Computed values

MgHgZn2Te4 (space group P3m1), (11-20) surface, slab thickness = 11.0 Å by SCAN+rVV10 -> CBM depth below vacuum 3.84 eV
TaTi2Ni3Al18 (space group C2) by r²SCAN -> ΔEf -0.30 eV per atom
LaPbO2Cl (space group P21/m), substitutional Zr on the La site, sublattice concentration 1/6 by GGA-PBEsol -> substitution energy 2.00 eV
Ba2MgAu6Si (space group R-3m), (11-20) surface, slab thickness = 10.1 Å by r²SCAN -> mean nearest-neighbour (NN) spacing 2.675 Å, vertical distance between the film's topmost and bottommost nuclei 9.480 Å, shortest interatomic distance 2.406 Å